Computed values

zinc blende AlN co-doped with 12.5% Be and 12.5% Ge on the cation sites, zero external stress, random alloy modelled by one Al36Be6Ge6N48 SQS
functional: HSE06 on r2SCAN+rVV10 geometries
remark: not checked against measurements
VBM relative to wurtzite, aligned at the anions: -0.33 eV
CBO with respect to the wurtzite phase (anion-aligned, positive if higher than in wurtzite): -0.64 eV

the reaction Mo((CH3)3CN)2(N(CH3)2)2* → Mo((CH3)3CN)(N(CH3)2)2* + (CH3)3CN* on Mo(110) precovered with 11.4 Si per nm², 1.75 nm² cell
functional: harmonic transition-state theory on optB88-vdW//rev-vdW-DF2
remark: the same calculation in rev-vdW-DF2 missed its lab check on clean surfaces' barriers; the surface itself rearranges; may be too fast, as any rise to the separated fragments isn't counted
base-10 logarithm of the forward reaction rate constant in s⁻¹ at 200 °C: 4.0
base-10 logarithm of the forward reaction rate constant in s⁻¹ at 300 °C: 5.6
base-10 logarithm of the forward reaction rate constant in s⁻¹ at 400 °C: 6.8
log10 of the reaction probability per gas-surface collision at 300 °C: 0.0

hydroxylated (0001) slab of wurtzite ZnO (bridging OH: 5.6 nm⁻²), O atom (in OH; bonded to H, and to 3 Zn of the surface) of reacted HCOOH (split into OH (on Zn) and CHO (on O and Zn)), adsorption density 0.92 nm⁻²
functional: r2SCAN+rVV10
remark: the slab has an unscreened polarization field; other products may be lower
O-H bond distance: 0.96 Å
shortest O–Zn bond length to the surface: 2.11 Å
O-Zn bond length to surface (max): 2.16 Å
Δz above the uppermost heavy atom of the adsorbate-free surface: 0.0 Å

α-cristobalite SiO2(101) with 4.9 single silanols per nm², band of the C-H stretch of CH2 bonded to C and N (the higher in wavenumber of 2 such; 7 modes per cell) at the reacting site after the step O-H* + Hf(NEt2)4 → O-Hf(NEt2)3* + HNEt2, 1.6 nm² cell
functional: rev-vdW-DF2
remark: not checked against measurements; the product may have lower forms
out-of-plane IR intensity per cell: 13 km/mol

sinoite (Si2N2O), interstitial Ni atom (Ni_{i}), in the energetically most favorable arrangement on its migration route
functional: r2SCAN
remark: a rival form or path lies close; the supercell may bias an open shell's anisotropy; not checked against measurements
lowest principal value of the force dipole tensor at defect charge q = +1, Fermi level at the top of the valence band (positive when it dilates the crystal): -5.6 eV
intermediate principal value of the elastic dipole tensor (positive = expansive) for charge state +1, Fermi level at the VBM: -4.2 eV
largest principal value of the elastic dipole tensor in charge state +1 with the Fermi level at the VBM (positive for lattice expansion): -1.1 eV

zircon (ZrSiO4), Al-on-Si substitution (Al_{Si}), charge 0, spin 1/2, about Cs symmetry, nucleus: O with 1 Al at 1.82 Å and 2 Zr at 2.22 to 2.36 Å, with the most spin
functional: HSE06
remark: a lower, rearranged state exists
p-projected spin magnetization within the atom's PAW sphere: 0.675 electrons

amorphous Ga-Zn-O with Ga:Zn = 2:1, O atom (bonded to 1 Ga and 2 Zn; 3.48 Å from the defect) (the higher in coupling of 2 such) at interstitial H (charge -1; as a hydroxyl; nearest metals Zn at 2.3 Å, Ga at 2.4 Å, Ga at 2.5 Å, Ga at 2.7 Å and Ga at 2.8 Å)
functional: HSE06 on r2SCAN geometries
remark: such values missed their lab check; a learned potential made the glass; metals trap two of the electrons; includes a lasting rearrangement of the glass
C_Q(¹⁷O): 5.74 MHz

amorphous Zr2Al2O7, reaction Al-O + HCl → Al-Cl + H-O of one molecule with one Al-O bond, at one 1.83 Å bond picked for a low product, with the attacked Al bonded to 5 O, and the leaving O to 2 Al and 1 Zr at angles of 111° and 127° to the bond
functional: PBE0-D3(BJ) on r2SCAN+rVV10 geometries
remark: a learned potential made the glass
calculated gamma-point energy gap of the simulation cell before exposure to the molecule: 5.81 eV

gas-phase OA reaction Ir(hfac)(CO)2 + Si2H6 ⟶ Ir(SiH3)2(hfac)(CO)2, hfac: hexafluoroacetylacetonate
functional: ωB97X-D3(BJ)
Si–Si distance of the broken bond in the product: 3.15 Å
MBO of the cleaved Si–Si bond in the product: 0.13
Ir-Si distance of the shorter new bond in the product: 2.36 Å
Mayer bond index of the shorter new Ir–Si bond in the product: 0.90
longer new Ir-Si bond length in the product: 2.40 Å
MBO(Ir-Si), longer new bond, product: 0.79

amorphous multicomponent oxide with In, Ga and Zn cations in a mole ratio of 2:1:3, Zn atom (bonded to 4 O; 2.45 Å from the defect) at interstitial H (charge +1; as a hydroxyl; nearest metals Zn at 2.4 Å, In at 2.7 Å, In at 2.7 Å, Zn at 2.9 Å and Zn at 3.0 Å)
functional: HSE06 on r2SCAN geometries
remark: such values missed their lab check; a learned potential made the glass
⁶⁷Zn quadrupolar coupling constant C_Q: -24.0 MHz

the aqueous oxidation of the Ga-P bond of Ga(OH)2(H2O)-PH2 (a cluster model of GaP) by Cl2, 3 further explicit waters, etchant at 1 mol/L, multistep oxidation
functional: r2SCAN-D4/SMD//B3LYP-D4
remark: this method missed its lab check; rough, as its top isn't a saddle; the metal has fewer neighbors than in many solids, so may react far more easily than its film; the metal may hold too few waters; ωB97M-V's barriers on metals are below measured ones
free energy of activation ΔG_act (25 °C, max. rise from reactants or any prior minimum): 5.1 kJ mol⁻¹
common logarithm of the transition-state theory (TST) rate per bond per second in 1 molar etchant at 25 °C: 11.9

monoclinic HfO2 [P21/c], Mg on Hf's site next to W on Hf's site, charge -1, spin 1/2, about C1 symmetry, nucleus: O with 1 W at 1.86 Å, 1 Hf at 2.09 Å and 1 Mg at 2.30 Å, 1.86 Å from the atom with the most spin
functional: r2SCAN on HSE06 geometries
nuclear quadrupole coupling constant of ¹⁷O: -2.47 MHz
atomic spin population (Voronoi partitioning): 0.027 electrons

third intermediate in the aqueous cleavage of the Ge-O bond of Ge(OH)3-OSiH3 (a cluster model of SiGe's oxide) by water, 4 further explicit waters, in pure water, associative path; at this point: adduct
functional: B3LYP-D4/C-PCM
Ge(central)–O(leaving) bond length: 2.106 Å

Ir(111) slab with a p(2×2) array of O adatoms in threefold fcc positions (¼ monolayer), Mo atom (in Cl4Mo; bonded to 4 Cl, and to O and 2 Ir of the surface) of reacted MoCl5 (split into Cl4Mo (on Ir and O) and Cl (on Ir)), adsorption density 0.98 nm⁻²
functional: r2SCAN on r2SCAN+rVV10 geometries
remark: other products may be lower
net Bader charge of the molybdenum atom in the ground state: 1.92 e
final-state partial charge on Mo from Bader analysis, including the charge of the core hole: 1.46 e
adsorbate Bader electron gain in the core-hole state (overstates charge transfer): 1.28

gaseous La(NH2)(NEtMe)2⁺, doublet, cation of: amidobis(ethylmethylamido)lanthanum
functional: ωB97X-D3(BJ)
lowest Hirshfeld spin population on one ethylmethylamido ligand: 0.00
highest Hirshfeld spin population on one ethylmethylamido ligand: 0.96

adsorbed SiHCl3 on fluorinated bixbyite-phase In2O3(111) with a bridging F density of 3.4 nm⁻², coverage 0.56 per nm², reacted: split into SiCl3 (on O) and H (on F and O), 1 Si-H bond opened
functional: RPBE-D3//r2SCAN+rVV10
remark: not checked against measurements; electrons probably enter the slab's conduction band, so it's sensitive to the cell and method; other products may be lower
adsorption energy of the reacted state relative to the gas-phase molecule (negative if exothermic): -1.67 eV

BH3(a) → BH2(a) + H(a) on the Ru(0001) surface with a preadsorbed boron density of 23.6 atoms/nm², slab cell with a surface area of 1.02 nm²
functional: rev-vdW-DF2
remark: this method missed its lab check on clean surfaces' barriers; the layer has a lower arrangement that the search missed; the saddle has no imaginary mode on a rigid slab; counts from the reactant's rearranged layer; the top may be too high, as its layer is in a higher form than the reactant's; the search may have missed a lower arrangement of the layer
transition-state energy relative to the gas-phase reactant: -1.57 eV
ΔΔE_TS (covered − clean, each vs. gas phase): 1.13 eV

ordered In0.25Al0.75P [P-43m, no. 215], Ir-on-Al substitution (Ir_{Al}), ordered alloy
functional: r2SCAN
remark: this charge state isn't settled
nearest-neighbour distance dNN of Ir (neighbour: P), charge 0: 2.31 Å
iridium displacement from the lattice site in the 0 charge state: 0.07 Å
nearest-neighbour distance dNN of Ir (neighbour: P), charge -1: 2.32 Å
iridium displacement from the lattice site in the -1 charge state: 0.11 Å
nearest-neighbour distance dNN of Ir (neighbour: P), charge -2: 2.32 Å
iridium displacement from the lattice site in the -2 charge state: 0.09 Å

Al2O3 on In0.5Ga0.5As(110), O atom (bonded to 3 Al at 1.76 to 1.86 Å; 3.3 Å from the defect's centre; 1.7 Å into the amorphous Al2O3 from the interface) at a Ga dangling bond (backed by three As) with added F (charge 0; 0.6 Å into the In0.5Ga0.5As from the interface) in a stack
functional: r2SCAN ΔSCF on HSE06 geometries
remark: atoms' shifts narrowly missed their lab check; one small model of the interface; the alloy is an ordered stand-in
XPS binding-energy shift of O 1s from the same atom's defect-free value: -0.39 eV

β-Si3N4(0001) with 6.0 NH2/nm² and 6.0 NH/nm², band of the bend of NH bonded to two Si (mixed with the antisymmetric Si-N stretch of NH bonded to two Si; the higher in wavenumber of 2 such; 2 modes per cell) at the reacting site after the step N-H* + HfCl4 → N-HfCl3* + HCl, 1.5 nm² per periodic cell
functional: PBEsol
remark: not checked against measurements; the product may have lower forms; rough, from few k-points
in-plane infrared intensity Ix + Iy per cell: 500 km/mol

Al-substituted m-phase ZrO2 (P21/c), cation-site fraction 12.5%, compensating vacancies on 3.12% of the O sites, dopants clustered on neighbouring sites, unstrained Zr28Al4O62 supercell
functional: LDA
average low-frequency dielectric constant at constant strain: 18.3
lowest principal static κ at fixed strain: 15.9
intermediate principal clamped static permittivity ε^S: 18.3
highest principal static relative permittivity at constant strain: 20.8

first transition state, in aqueous solution, for Si-O bond cleavage in the low-k SiOCH model cluster Si(CH3)(OH)2-OSiH3 by HF, 4 further explicit waters, etchant at 1 mol/L, associative path; at this point: Si-F forms
functional: ωB97M-V/SMD//B3LYP-D4
Wiberg bond index of the Si–O bond to the leaving group: 0.63
intrinsic atomic orbital partial charge on the central silicon atom: 1.81 e
q_IAO(leaving O): -1.04 e
WBI(Si–F, forming): 0.21

Dy2O3 [Ia-3], Ru on Dy's site, on the 8a site with 6 O neighbours at a mean 2.28 Å
functional: DD-RSH-CAM
remark: not converged with the cell's size; less sure for a partly filled d or f shell; a charge may not be stable; the carriers may be the host's own; the host's gap may be too wide
charge-state transition level (3+/4+) referenced to the VBM: 0.37 eV
charge-state transition level (3+/4+) under the CBM: 6.35 eV
charge-state transition level (2+/3+) referenced to the VBM: 0.57 eV
charge-state transition level (2+/3+) under the CBM: 6.16 eV

Al(C2H5)3* + RuF5* → Al(C2H5)3F* + RuF4* on RuAl(110) (Al/Ru termination)
functional: r2SCAN+rVV10//rev-vdW-DF2
remark: this method puts whole depositions too far uphill; a bond is so stretched that an adsorbate may be little more than its pieces; the energy of spin polarization is rev-vdW-DF2's; the slab's lower magnetic state isn't used
reaction energy E_rxn, non-interacting separate adsorbates: -1.30 eV

MgAl2O4 [Fd-3m, no. 227], spinel-type structure, shear on the (111) plane in the [1-10] direction, remaining stresses relaxed to zero
functional: r2SCAN
remark: past the first instability in r2SCAN
lowest zone-center optical phonon frequency at 28% shear strain (negative if imaginary): -0.92 THz
lowest zone-center optical phonon frequency at 31.5% shear strain (negative if imaginary): -4.44 THz
lowest zone-center optical phonon frequency at 35% shear strain (negative if imaginary): -6.05 THz
lowest zone-center optical phonon frequency at 38.5% shear strain (negative if imaginary): -6.96 THz

*Al(C2H5)3Cl + *Cu → *Al(C2H5)2Cl + *Cu(C2H5) on CuAl2(101) (θ phase, Al/Cu-terminated)
functional: harmonic transition-state theory on r2SCAN+rVV10//rev-vdW-DF2
remark: the same calculation in rev-vdW-DF2 missed its lab check on barriers; only an estimate, as no saddle converged
log10 k_fwd (s⁻¹ per site, unit coverages) at 200 °C: 9.3
log10 k_fwd (s⁻¹ per site, unit coverages) at 300 °C: 9.7
log10 k_fwd (s⁻¹ per site, unit coverages) at 400 °C: 10.0
log10 of the site-normalized backward rate constant in s⁻¹ at unit coverages, 300 °C: 2.5

one additional He atom incorporated in an amorphous Ti35Si22N43 matrix, mean over cells, most stable site half filled in equilibrium with ideal He gas
functional: PBEsol on rescaled r2SCAN geometries
remark: not checked against measurements; the glass itself settled at a site, which makes this unsure; a most stable site has a host atom moved to another place, and a lower one may have been missed; leaves out a cell whose lowest site has an imaginary mode; a learned potential made the glass
log10 gas pressure (bar, 25 °C): 14.9
log10 gas pressure (bar, 100 °C): 13.0
log10 gas pressure (bar, 400 °C): 9.8

clean Si(001) 2×1, reaction GeH3CH3(g) → GeH2CH3* + H* (dissociative adsorption) at neighbouring atoms of two dimers in one row (bare Si and bare Si), in-plane supercell area 2.36 nm²
functional: transition-state theory on HSE06-D3(BJ)//r2SCAN+rVV10
remark: r2SCAN+rVV10 missed its lab check on barriers
base-10 logarithm of the rate constant (s⁻¹) at 400 °C, with the adsorbed state as the initial state: 8.4
base-10 logarithm of the rate constant (s⁻¹) at 600 °C, with the adsorbed state as the initial state: 9.3

acetic acid adsorbed on GaN(0001), with three Cl for every four top Ga atoms, molecularly adsorbed at 0.95 per nm²
functional: rev-vdW-DF2//r2SCAN+rVV10
remark: not checked against measurements; the slab has an unscreened polarization field; a bond of the surface opens
Ead (negative values indicate attraction to the surface): -0.46 eV

ZnInGaO4 [R3m, no. 160], Sr-on-Ga substitution (Sr_{Ga}), ordered host, 1×10²⁰ defects per cm³ in charge state -1, excluding free-carrier scattering
functional: r2SCAN + T-matrix and Boltzmann transport
remark: this method missed its lab check on dopants that give free carriers; the real, disordered material conducts heat much less well
mean phonon-defect scattering rate τ⁻¹ at 0.5 THz from the mass perturbation VM alone: 0.00039 ns⁻¹
mean phonon-defect scattering rate τ⁻¹ at 1 THz from the mass perturbation VM alone: 0.0065 ns⁻¹
mean phonon-defect scattering rate τ⁻¹ at 1.5 THz from the mass perturbation VM alone: 0.039 ns⁻¹
mean phonon-defect scattering rate τ⁻¹ at 2 THz from the mass perturbation VM alone: 0.11 ns⁻¹
mean phonon-defect scattering rate τ⁻¹ at 3 THz from the mass perturbation VM alone: 0.21 ns⁻¹
mean phonon-defect scattering rate τ⁻¹ at 4 THz from the mass perturbation VM alone: 2.0 ns⁻¹

the reaction MoI4* → MoI3* + I* on Si-terminated Mo3Si(110) precovered with 3.7 N(CH3)2 per nm², 1.35 nm² cell
functional: harmonic transition-state theory on r2SCAN+rVV10//rev-vdW-DF2
remark: the same calculation in rev-vdW-DF2 missed its lab check on clean surfaces' barriers; the barrier may be too high, as the path starts above the reactants' lowest state; the layer rearranges into a higher form than its reference, and a lower one may exist; the search may have missed a lower arrangement of the layer; any barrier to entering the layer is left out; may be too fast, as any rise to the separated fragments isn't counted
log10 of the reactive uptake coefficient at 300 °C, excluding site blocking by the layer: -2.4

gas-phase dissociation LaH(iPr)2⁺ → LaH(iPr) + iPr⁺
functional: ωB97M-V//ωB97X-D3(BJ)
remark: not checked against measurements
dissociation energy at 0 K: 3.38 eV